Calculated properties

compound, space group, system, theory, remark, defect formation enthalpy ΔH_f [eV]
FePt12In3, P4/mmm, "neutral Pt vacancy (site 3 of 5), 32-atom cell, from the pure elements", GGA-PBEsol, -, 1.3
Ga₃IrCa, "I4mm, No. 107", "V_{Ga}⁰ center (8-fold site), pure-element reservoirs, 25-atom supercell", GGA-PBEsol, doubtful, 1.7
ZnCd₃Se₂Te₂, "Pm, No. 6", "V_{Cd}⁰ center (site 3 of 3), pure-element reservoirs, 32-atom supercell", r²SCAN+D3(BJ)-ATM, doubtful: it includes the strain energy of another functional's geometry, 3.0
GaSc₃Y₂N₆, "C2/m, No. 12", "Oᵢ⁰ center, pure-element reservoirs, 36-atom supercell", r²SCAN, -, -0.7
Al₆TiSc, "P4/mmm, No. 123", "Al_{Sc}⁰ center, pure-element reservoirs, 32-atom supercell", GGA-PBEsol, -, 2.5
CsRbMg2Bi2, P4mm, "neutral Rb vacancy, 24-atom cell, from the pure elements", PBEsol+D3(BJ), doubtful: it includes the strain energy of another functional's geometry, 2.1
Zn₂Sc, "P6₃/mmc, No. 194", "V_{Zn}⁰ center (12-fold site), 36-atom supercell, Zn-rich conditions", HSE, doubtful: it includes the strain energy of another functional's geometry, 1.6
IrNa₂F₆, "P3̄1m, No. 162", "Irᵢ⁰ center, pure-element reservoirs, 27-atom supercell", DFT-LDA, doubtful: it includes the strain energy of another functional's geometry, 3.4
HgNO₃I, "Pnma, No. 62", "Cuᵢ⁰ center, pure-element reservoirs, 48-atom supercell", r²SCAN+D3(BJ), -, 1.3
MgCuAs, P3m1, "neutral Cu vacancy (7-fold site), 54-atom cell, from the pure elements", PET-OMat-S (machine-learned potential), -, -0.3
Al₃GaAs₄, "P3m1, No. 156", "Ga_{As}⁰ center (site 4 of 4), pure-element reservoirs, 32-atom supercell", vdW-DF-C09, doubtful: it includes the strain energy of another functional's geometry, 2.7
In₃Pd₂PtY₃, "P31m, No. 157", "Hᵢ⁰ center, pure-element reservoirs, 27-atom supercell", r²SCAN+SOC, doubtful: it includes the strain energy of another functional's geometry, -0.5
AlIn₆P₇, "Cm, No. 8", "V_{In}⁰ center (site 3 of 3), pure-element reservoirs, 28-atom supercell", GGA-PBEsol, -, 4.2
AlPt₄Mg₂Si₃, "P4̄m2, No. 115", "Al_{Mg}⁰ center, pure-element reservoirs, 40-atom supercell", r²SCAN, -, 1.1
RuMgO₄, "Pnc2, No. 30", "V_{Mg}⁰ center, pure-element reservoirs, 24-atom supercell", PET-OMat-S (machine-learned potential), -, 6.1
OsBa₂H₆, "Fm3̄m, No. 225", "V_{H}⁰ center, pure-element reservoirs, 36-atom supercell", SevenNet-l3i5 (machine-learned potential), -, 1.1